Computed values

At the r²SCAN level, NbMo2Ge6 (C222) shows a Ge 4p orbital occupancy per atom of 2.6 and a mean energy of the filled germanium 4p states measured from the Fermi level of -4.56 eV.
At the r²SCAN level, Mg5Au4Zn4 (I4/m) shows an Au 5d orbital occupancy per atom of 9.8, a mean energy of the filled gold 5d states measured from the Fermi level of -5.37 eV, a Zn 3d orbital occupancy per atom of 10 and a mean energy of the filled zinc 3d states measured from the Fermi level of -7.89 eV.